Substitutional iridium on the titanium site in rutile (TiO2) (charge 0, spin 1/2, about C2h symmetry, nucleus: Ir with 6 O at 1.96 to 2.02 Å, part of the defect and with the most spin) was studied in PBEsol on HSE06 geometries (remark: transition-metal guests' couplings missed their lab check; the orbital term is left out, and may be large; the isotropic part lacks core polarization), where its axial ¹⁹³Ir hyperfine coupling b (A∥ = a + 2b) equals -17.9 MHz. Substitutional iridium on the silicon site in α-quartz SiO2 in P3221 (charge -2, spin 1/2, about C1 symmetry, nucleus: Ir with 4 O at 1.98 to 2.05 Å, part of the defect and with the most spin) was studied in PBEsol on HSE06 geometries (remark: transition-metal guests' couplings missed their lab check; the orbital term is left out, and may be large; the isotropic part lacks core polarization), where its axial ¹⁹³Ir hyperfine coupling b (A∥ = a + 2b) equals -24.2 MHz. Substitutional iridium on the aluminum site in AlN (charge -2, spin 1, about C3v symmetry, nucleus: Ir with 4 N at 2.03 to 2.25 Å, part of the defect and with the most spin) was studied in hybrid DFT (HSE06) (remark: transition-metal guests' couplings missed their lab check; the orbital term is left out, and may be large; the isotropic part lacks core polarization; in a test radical the isotropic part was over 25% off the all-electron value), where its axial ¹⁹³Ir hyperfine coupling b (A∥ = a + 2b) equals -4.57 MHz. Ir on Si's site in β-Si3N4 in P63/m (charge 0, spin 1/2, about Cs symmetry, nucleus: Ir with 5 N at 1.86 to 2.49 Å, part of the defect and with the most spin) was studied in DD-PBE0 on HSE06 geometries (remark: transition-metal guests' couplings missed their lab check; the orbital term is left out, and may be large; the isotropic part lacks core polarization), where its axial ¹⁹³Ir hyperfine coupling b (A∥ = a + 2b) equals 21.1 MHz.